First-principles data

Crystal & Symmetry & System & Theory & Lattice thermal conductivity along the a axis [W m⁻¹ K⁻¹] & κ$_L$ along b [W m⁻¹ K⁻¹] & κ$_L$ along c [W m⁻¹ K⁻¹] \\
\hline
SbO2F & Cc & at 600 K & r²SCAN & 6.5 & 4.7 & 5.5 \\